DFT results

According to DFT-r2SCAN, Sr3Ag4Zn2 (space group No. 12) has a volume-normalised absorption cross-section of a small spherical particle in water over 400–700 nm of 28 μm²/μm³ and a volume-normalised absorption cross-section of a small spherical particle in water over 700–1350 nm of 7.8 μm²/μm³.
According to r2SCAN+rVV10, CsKPb2Cl6 (space group No. 146) has a Cs-site Vzz of 4.97 ×10²¹ V/m², an asymmetry parameter η of the Cs EFG tensor of 0.00, a Cs quadrupolar coupling constant CQ (absolute value) of 0.412 MHz, a highest ν_NQR(Cs) of 0.088 MHz, a K-site Vzz of 0.84 ×10²¹ V/m² and an asymmetry parameter η of the K EFG tensor of 0.00.
According to DFT-r2SCAN, Zr5Ir (space group No. 12) has a hyperbolic spectral bandwidth Δ(ħω) of 0.00 eV and a mean interband ε″ (800–2500 nm) of 46.
According to DFT-r2SCAN, Pd5Au2Al (space group No. 139) has an interband imaginary permittivity ε″ at 3 eV of 11 and an interband imaginary permittivity ε″ at 5 eV of 5.0.